CrNb2O6 (C2/c), at 600 K by r2SCAN+U → lattice thermal conductivity (a) 2.2 W/(m K), lattice thermal conductivity (b) 2.6 W/(m K), lattice thermal conductivity (c) 4.2 W/(m K)